Within transition-state theory on r²SCAN+rVV10, the etch step (*Si)2(*SiH)CF + HF(g) → (*Si)2CHF + *SiHF (HF breaking the C-Si dimer bond; C in place of the reacting Si atom) on Si(100)-(2×1), with one H on each dimer atom (1.18 nm² cell) (remark: this method missed its lab check on barriers) is found to have a log base 10 of the per-second reaction rate constant of the adsorbed species at 25 °C of -15.5, a log base 10 of the per-second reaction rate constant of the adsorbed species at 250 °C of -3.3 and a log base 10 of the per-second reaction rate constant of the adsorbed species at 600 °C of 3.2.

AlH3(N(CH3)3) adsorbed on Al/Ir-terminated IrAl(110) precovered with 6.8 Cl per nm² (1.02 nm² cell) was studied in rev-vdW-DF2 (remark: it may split as it lands), where its Bader net charge Q_ads equals 0.84 e, its adsorbate-induced work function change equals -1.40 eV and its highest harmonic wavenumber of the adsorbate equals 3059 cm^-1.

Ga on As's site near the interface of Al2O3 on In0.5Ga0.5As(110) (0.7 Å into the In0.5Ga0.5As from interface 1, the upper (110) face of In0.5Ga0.5As against Al2O3, at a site bonded to 1 Al + 2 Ga + 1 In) was studied in HSE06 (remark: one site in one model), where its total spin magnetization in charge state +2 equals 0.00 Bohr magnetons, its Ga–O bond length, the shortest bond of the Ga atom, in charge state +2 equals 1.886 Å and its q_IAO(Ga), charge state +2 equals 0.34 e.

V substituted at the Ta position in non-crystalline Ta50N32O18 (average over sites) was studied in RPBE on r²SCAN geometries (remark: not checked against measurements; a learned potential made the glass; some hops end in hardly any well; sites were chosen for an easy hop of the host's atom), where its barrier to jump into a neighbouring Ta vacancy equals 1.12 eV.

an Al vacancy near the interface of pseudomorphic Al0.25Ga0.75N on GaN(0001) (4.2 Å from interface 1 toward the Al0.25Ga0.75N interior, Ga-face ((0001)) GaN abutting Al0.25Ga0.75N, 4 N neighbour shell) was studied in HSE06 (remark: one site in one model; the defect moves or rebonds away from this site; this method missed its lab check), where its 14N isotropic hyperfine interaction at the main spin-bearing atom, charge state +4 equals 33.7 MHz.

Within RPBE//r²SCAN+rVV10, the etch step F2(g) → F (on a further Ge) + F (on the site's neighbour Ge and a further Si), with the surface's Ge-Si parted (the first reaction of F2 near the Ge-Ge back bond of (*Ge)(*Si)(*SiF)GeF) on Si0.5Ge0.5(100)-2×1 with one F saturating the dangling bond of each dimer atom (near the site: one Ge that starts bonded to Si at 2.37, Ge at 2.43, Ge at 2.45 and Ge at 2.45 Å, 1.22 nm² cell) (remark: not checked against measurements; one random arrangement of the alloy) is found to have an initial-state adsorption energy E_ad (negative for binding) of 0.26 eV and a product energy minus the sum of the isolated reactant energies of -4.41 eV.

the aqueous cleavage of the Si-O bond of Si(SiH3)3-OH (a cluster model of silicon) by OH⁻ (3 additional explicit H₂O, etchant at 1 mol L⁻¹, associative reaction path) was studied in ωB97M-V/C-PCM//B3LYP-D4 (remark: this method missed its lab check), where its Gibbs energy of activation at 25 °C taken as the largest increase from the reactants or any preceding minimum equals 53.9 kJ mol⁻¹ and its decadic logarithm of the Eyring–Polanyi rate per bond in s⁻¹ at 25 °C with etchant at 1 mol dm⁻³ equals 3.4.

Within r²SCAN + T-matrix and Boltzmann transport, substitutional Gd on the In site (GdIn) in bixbyite In2O3 (C2 site of the In sublattice, no net charge, 1x10^20 defects per cm^3) (remark: this method missed its lab check) is found to have a ⟨τ_ph-def⁻¹⟩ at 0.5 THz (IFC perturbation only) of 0.0043 ns⁻¹, a ⟨τ_ph-def⁻¹⟩ at 1 THz (IFC perturbation only) of 0.067 ns⁻¹, a ⟨τ_ph-def⁻¹⟩ at 1.5 THz (IFC perturbation only) of 0.37 ns⁻¹, a ⟨τ_ph-def⁻¹⟩ at 2 THz (IFC perturbation only) of 1.6 ns⁻¹, a ⟨τ_ph-def⁻¹⟩ at 3 THz (IFC perturbation only) of 10 ns⁻¹ and a ⟨τ_ph-def⁻¹⟩ at 4 THz (IFC perturbation only) of 8.5 ns⁻¹.

rock-salt ZnO with 4.17% Y substitution and 2.08% compensating cation vacancies (both per cation site) (zero pressure, one Zn45Y2O48 SQS) was studied in LDA (remark: not checked against measurements), where its a lattice parameter equals 4.238 Å.

Within r²SCAN+rVV10, C on Se's site beside C on Se's site in the same plane in free-standing monolayer 2H-WSe2 is found to have an equilibrium charge state at midgap of 0.00 e.

A surface Ru atom (bonded to 9 Ru, and to C and W of the adsorbate; level with the adsorbate-free surface's top heavy atom; one of 2 alike) beside the adsorbed product of the step W(CO)6 → W(CO)5* + CO* on clean Ru(0001) surface (surface coverage 0.99 nm⁻²) was studied in r²SCAN ΔSCF on r²SCAN+rVV10 geometries (remark: its lab check passed, but had no case like this; the product may have lower forms), where its binding energy of the Ru 3d5/2 photoemission line (zero at the Fermi level, calibrated using one measured line) equals 279.71 eV, its XPS chemical shift of Ru 3d5/2 from the substrate component equals -0.29 eV, its initial-state contribution to the Ru 3d5/2 core-level shift relative to the substrate peak equals -0.25 eV and its core-hole screening contribution to the Ru 3d5/2 BE shift relative to the substrate signal equals -0.04 eV.

Within harmonic transition-state theory on r²SCAN+rVV10//rev-vdW-DF2, the surface reaction ZrF4* + AlH2* → AlH2F* + ZrF3* on Al-terminated D0_23-ZrAl3(110) (remark: the same calculation in rev-vdW-DF2 missed its lab check on barriers) is found to have a log10 of the forward rate coefficient in s⁻¹ per surface site at 200 °C, for unit coverages of the reactants of 4.3, a log10 of the forward rate coefficient in s⁻¹ per surface site at 300 °C, for unit coverages of the reactants of 5.9, a log10 of the forward rate coefficient in s⁻¹ per surface site at 400 °C, for unit coverages of the reactants of 7.0 and a log10 of the reverse rate constant in s⁻¹ at 300 °C, per site at unit coverages of 9.9.

Ga-vacancy defect near the interface of a pseudomorphically strained Al0.5Ga0.5N epilayer on GaN(0001) (1.0 Å into the Al0.5Ga0.5N from interface 2, the N-face (000-1) of GaN against Al0.5Ga0.5N, site bonded to 4 N) was studied in HSE06 (remark: one site in one model; a metastable level; the defect moves or rebonds away from this site; a broken-symmetry spin state; this method missed its lab check), where its E_t − E_v (+2/+1), GaN equals 0.30 eV, its E_CBM(GaN) − ε(+2/+1) equals 2.91 eV, its E_t − E_v (+2/+1), Al0.5Ga0.5N equals 0.67 eV and its E_CBM(Al0.5Ga0.5N) − ε(+2/+1) equals 3.48 eV.

OH adsorbed on Si-terminated NiSi2(111) precovered with 10.4 O per nm² (1.15 nm² cell) was studied in rev-vdW-DF2 (remark: this method missed its lab check on clean surfaces; the surface itself rearranges; the layer rearranges into a lower form than its reference; may include a further rebuilding of the surface), where its energy of formation from H2O(g) and H2(g) equals -1.27 eV and its change in adsorption energy relative to the clean surface (positive = weaker binding) equals -0.13 eV.

Substitutional Ir on the Zr site (IrZr) in baddeleyite (ZrO2) (μ_tot(q = 0) = 1 μB, μ_tot(q = -1) = 0 μB) was studied in HSE06 (remark: the host also self-traps holes; such values missed their lab check), where its free-to-bound emission linewidth at 0 K (hole capture in charge state -1) equals 0.51 eV.

Within r²SCAN+rVV10, the reaction B-O + H2 → B-H + H-O of one molecule with one B-O bond in borosilicate glass with an atomic ratio B:Si = 4:15 (modeled as Si30B8O72) (at the transition state for a representative 1.37 Å B–O bond, attacked B coordinated by 3 O, leaving O by 1 B and 1 Si at 118° to the bond) (remark: the glass is a bond-switching model; the attacked bond doesn't fully break) is found to have an imaginary wavenumber ν̃‡ with the spectator glass atoms fixed of 1383 cm^-1, a B–O distance (attacked atom to leaving atom) of 1.58 Å, an interatomic distance from the attacked B center to the attacking H of the reacting molecule of 1.28 Å, a distance of the transferred hydrogen from the incoming molecule's attacking hydrogen of 1.10 Å and a r(leaving O···transferred H) of 1.19 Å.